* Al4Pt2Rh in R-3m, (10-11)-oriented surface, 10.8 Å film: DFT-r2SCAN density of states N(E) averaged over approximately EF ± 0.2 eV 0.163 states/eV per atom